| compound | symmetry | system | method | Bader charge on Be at the saddle point [e] | transition-state beryllium magnetic moment [μB] | defect relaxation volume in the saddle-point configuration [Å³] | closest Be-N contact in the saddle-point configuration [Å] | closest Be-C contact in the saddle-point configuration [Å] | closest Be-Ti contact in the saddle-point configuration [Å] |
|---|---|---|---|---|---|---|---|---|---|
| Ti2CN | I41/amd | Be migration by the interstitial mechanism, an ordered alloy | r2SCAN | 1.56 | 0 | 11.3 | 1.51 | 1.63 | 1.95 |